First-principles data

a free-standing (101) film of 8 cation layers cut from polar orthorhombic (Pca21) HfO2, polar axis c, at -1.5% biaxial strain, bare by one-shot HSE06 on r2SCAN+rVV10 orbitals and geometries (remark: not checked against measurements; it may have no barrier to the lower form; only metastable; the k-mesh can miss a band edge) -> electron affinity of the P+ face measured from the bulk E_C -0.05 eV, E_ea relative to the bulk conduction-band edge (negatively polarised face) 2.82 eV
6-cation-layer brookite TiO2(001) slab in vacuum, indices based on a 9.2 × 5.4 × 5.1 Å unit cell, Cl substituted for 1 O per 50 Å² on each face, 2 Cl per O removed by one-shot HSE06 on r2SCAN+rVV10 orbitals and geometries (remark: not checked against measurements; one-shot gaps come out too wide in this compound; the k-mesh can miss a band edge) -> mean of the top- and bottom-surface EAs 4.92 eV, calculated energy band gap (counting any surface states) 4.29 eV